Calculated properties

We ran HSE on C16H12N2O4PbS [P-1] and found that its computed lowest direct bandgap is 3.11 eV, its computed E_g (with SOC) is 3.08 eV and its computed SOC-corrected minimum direct gap is 3.11 eV.

When Na4CdUO6 [C2/m] is calculated with HSE, the computed lowest direct bandgap is 3.82 eV, the computed E_g (with SOC) is 3.70 eV and the computed SOC-corrected minimum direct gap is 3.70 eV.

We ran HSE on K3P6N11 [P4_132] and found that its computed lowest direct bandgap is 5.40 eV and its computed E_g (with SOC) is 5.40 eV.

We ran HSE on Rb2H2P2O6·2H2O [P2_1/c] and found that its computed lowest direct bandgap is 6.68 eV and its computed E_g (with SOC) is 6.68 eV.

When Cr2AlNa3Se6 [C2/m] is calculated with r²SCAN, the computed lowest direct bandgap is 1.53 eV.

We ran HSE on BaLi2PH [Cmcm] and found that its computed lowest direct bandgap is 1.93 eV and its computed E_g (with SOC) is 1.93 eV.

We ran HSE on Rb2PaMoO6 [I4/mmm] and found that its computed lowest direct bandgap is 1.69 eV.

When PaCuBO5 [C2/c] is calculated with HSE, the computed lowest direct bandgap is 3.80 eV and the computed E_g (with SOC) is 3.72 eV.